DFT results

B2 PdAl (space group Pm-3m) was studied in PBEsol + Boltzmann transport with electron-phonon scattering (remark: the same calculation in r2SCAN missed its lab check on Hall coefficients for a constant mean free path; may not be converged), where its ordinary weak-field Hall coefficient at 295 K (negative if electron-like) equals 0.211 ×10⁻¹⁰ m³/C and its phonon-limited Hall mobility at 295 K equals 2.7 cm²/(V s).
Within LAK + Boltzmann transport with a constant mean free path, LaIrGe (space group I4₁md) (r2SCAN structure) (remark: the same calculation in r2SCAN missed its lab check) is found to have an ordinary weak-field Hall coefficient at 295 K (negative if electron-like) (field along a) of 4.89 ×10⁻¹⁰ m³/C, an ordinary weak-field Hall coefficient at 295 K (negative if electron-like) (field along c) of -0.472 ×10⁻¹⁰ m³/C and an ordinary weak-field Hall coefficient at 295 K (negative if electron-like) (averaged over directions) of 3.10 ×10⁻¹⁰ m³/C.
CsHgBr₃ (space group Pm-3m) (r2SCAN structure) was studied in r2SCAN with spin–orbit coupling + Boltzmann transport with a constant relaxation time (remark: the same calculation in r2SCAN missed its lab check on Hall coefficients for a constant mean free path; without dispersion, so weakly bound layers or chains may lie too far apart; the mean Hall coefficient's sign depends on the scattering that is assumed), where its ordinary weak-field Hall coefficient at 295 K (negative if electron-like) equals -133 ×10⁻¹⁰ m³/C.
Ta₂V₃Si (space group P6₃/mmc) (r2SCAN structure) was studied in r2SCAN with spin–orbit coupling + Boltzmann transport with a constant mean free path (remark: the same calculation in r2SCAN missed its lab check), where its ordinary weak-field Hall coefficient at 295 K (negative if electron-like) (field along a) equals 3.50 ×10⁻¹⁰ m³/C, its ordinary weak-field Hall coefficient at 295 K (negative if electron-like) (field along c) equals -3.89 ×10⁻¹⁰ m³/C and its ordinary weak-field Hall coefficient at 295 K (negative if electron-like) (averaged over directions) equals 1.04 ×10⁻¹⁰ m³/C.